Calculated properties

glassy Nb2O5, reaction Nb-O + H2S → Nb-SH + H-O of one molecule with one Nb-O bond, at one 1.83 Å Nb–O bond picked for a low product, with the attacked Nb bonded to 5 O, and the leaving O to 2 Nb at 109° to the bond, with the molecule next to it before reaction / r2SCAN+rVV10 (remark: a learned potential made the glass) / Nb(attacked)–O(leaving) distance: 1.84 Å / d(Nb–S) between the attacked atom and the S from the molecule: 2.68 Å / interatomic distance between the reacting molecule's S and the migrating H: 1.36 Å / distance between the leaving O and the transferred H: 2.48 Å